{"formula": "the reaction AlCl3* → AlCl2* + Cl* on Ir(111) precovered with 4.8 AlCl per nm²", "case": "1.03 nm² cell", "xc": "optB88-vdW//rev-vdW-DF2", "remark": "this method puts whole depositions too far uphill; an adsorbed state may be short-lived", "reaction energy for separately adsorbed reactants and products [eV]": 0.16}
{"formula": "reaction Rh(EtCp)(chd)* + O* → Rh(cyclo[C(CHCH3)CHCHCHCH])(chd)* + OH* on Rh(100)", "case": "chd: 1,3-cyclohexadiene", "xc": "optB88-vdW//rev-vdW-DF2", "remark": "this method puts whole depositions too far uphill; a bond is so stretched that an adsorbate may be little more than its pieces; an adsorbate's ring lies on the surface, and has nearly left its metal", "reaction energy for separately adsorbed reactants and products [eV]": -3.10}